According to HSE06, a slab model of the (001) surface of Ca₄LaSe₅ (thickness ≈ 15 Å, indexed as {100} in the underlying cubic cell, Sr substituted for the outermost Ca) has a near-Fermi-level density of states (DOS, window half-width ≈ 0.2 eV) of 0.127 states/eV per atom.

According to r2SCAN, the (112̄0) Ta₄AuSiC₂ surface in P6̄m2, #187 (7.9 Å thick layer) has a near-Fermi-level density of states (DOS, window half-width ≈ 0.2 eV) of 0.390 states/eV per atom.

According to MS1, V₂GaC in P6₃/mmc, #194 has a near-Fermi-level density of states (DOS, window half-width ≈ 0.2 eV) of 0.578 states/eV per atom.

At the r²SCAN+SOC level, the (010) surface of Y5ZrN6 in C2/m (5.1 Å film) shows a near-Fermi-level density of states (DOS, window half-width ≈ 0.2 eV) of 0.246 states/eV per atom.

At the PBEsol level, the (101) Pd₄Bi₃ surface in I4/mmm, #139 (7.0 Å thick layer) shows a near-Fermi-level density of states (DOS, window half-width ≈ 0.2 eV) of 0.470 states/eV per atom.

According to PBEsol, the (100) Y₄Ga₂O surface in I4/mmm, #139 (6.7 Å thick layer) has a near-Fermi-level density of states (DOS, window half-width ≈ 0.2 eV) of 0.995 states/eV per atom.

According to r²SCAN+SOC, the (100) YAuCuSi₂ surface in I4̄m2, #119 (6.1 Å thick layer) (remark: doubtful) has a near-Fermi-level density of states (DOS, window half-width ≈ 0.2 eV) of 0.468 states/eV per atom.

According to r²SCAN+rVV10, the (101) Ag₄Cu surface in P4/mmm, #123 (8.4 Å thick layer) has a near-Fermi-level density of states (DOS, window half-width ≈ 0.2 eV) of 0.309 states/eV per atom.

At the r²SCAN+rVV10+SOC level, the (101̄0) Y₃Pt₂AgIn₃ surface in P6̄2m, #189 (6.7 Å thick layer) shows a near-Fermi-level density of states (DOS, window half-width ≈ 0.2 eV) of 0.781 states/eV per atom.

According to LDA, BaCu4P2 in R-3m has a near-Fermi-level density of states (DOS, window half-width ≈ 0.2 eV) of 0.281 states/eV per atom.

According to r2SCAN, the (110) CoAgCu₄ surface in P4mm, #99 (7.3 Å thick layer) has a near-Fermi-level density of states (DOS, window half-width ≈ 0.2 eV) of 0.415 states/eV per atom and a max. atomic spin moment m_s of 2.010 Bohr magnetons.

At the vdW-DF level, a 2D form of lithium hexachloroiridate(IV) in R3̄, #148 (2 ML) shows a near-Fermi-level density of states (DOS, window half-width ≈ 0.2 eV) of 0.855 states/eV per atom.

According to r2SCAN, the (111) RhPt₃ surface in Pm3̄m, #221 (4.5 Å thick layer) (remark: doubtful) has a near-Fermi-level density of states (DOS, window half-width ≈ 0.2 eV) of 2.032 states/eV per atom.

At the r2SCAN level, the (100) surface of EuZn2Sn2 in P4/nmm (6.8 Å film) (remark: doubtful) shows a near-Fermi-level density of states (DOS, window half-width ≈ 0.2 eV) of 0.718 states/eV per atom.

According to PBEsol, a (10-10) film of Y3CuAl5 (about 12 Å thick (on the ordered crystal's own axes), with Tb for the outermost Y) has a near-Fermi-level density of states (DOS, window half-width ≈ 0.2 eV) of 1.266 states/eV per atom, a spin polarization ratio near the Fermi energy of -63.27 % and a max. atomic spin moment m_s of 5.804 Bohr magnetons.

According to PBEsol, a slab model of the (100) surface of Fe₅Pt₅Pd₂ (≈12-Å-thick layer, indices in the ordered crystal's lattice basis) has a near-Fermi-level density of states (DOS, window half-width ≈ 0.2 eV) of 0.932 states/eV per atom, a spin polarization ratio near the Fermi energy of -43.24 % and a max. atomic spin moment m_s of 3.128 Bohr magnetons.

According to r2SCAN, a slab model of the (100) surface of CaAuZn₃ (approximately 8 Å thick, with Pt on the outermost Au sites) (remark: doubtful) has a near-Fermi-level density of states (DOS, window half-width ≈ 0.2 eV) of 0.317 states/eV per atom.

At the r2SCAN level, the (11-20) surface of TiTaCN in R3m (4.6 Å film) shows a near-Fermi-level density of states (DOS, window half-width ≈ 0.2 eV) of 0.455 states/eV per atom.

At the r2SCAN level, VCr in Imma, #74 shows a near-Fermi-level density of states (DOS, window half-width ≈ 0.2 eV) of 0.761 states/eV per atom and an average electron speed at the Fermi level of 4.168 10⁵ m/s.

At the r2SCAN level, the (10-10) surface of Ta2Mn3Si in P63/mmc (4.2 Å film) shows a near-Fermi-level density of states (DOS, window half-width ≈ 0.2 eV) of 0.819 states/eV per atom, a spin polarization ratio near the Fermi energy of -24.78 % and a max. atomic spin moment m_s of 3.818 Bohr magnetons.

According to PBEsol, the (001) surface of HfZr4C4 in I4/m (9.3 Å film) (remark: doubtful) has a near-Fermi-level density of states (DOS, window half-width ≈ 0.2 eV) of 0.379 states/eV per atom.

According to BLYP, the (001) surface of Sr8Ca in I4/mmm (11.8 Å film) has a near-Fermi-level density of states (DOS, window half-width ≈ 0.2 eV) of 1.310 states/eV per atom.

According to optB88-vdW, the (11-20) surface of GaAl5 in P-6m2 (5.7 Å film) has a near-Fermi-level density of states (DOS, window half-width ≈ 0.2 eV) of 0.385 states/eV per atom.

According to LDA, the (112̄0) Ti₂RhNiSb₂ surface in R3m, #160 (6.3 Å thick layer) has a near-Fermi-level density of states (DOS, window half-width ≈ 0.2 eV) of 0.696 states/eV per atom.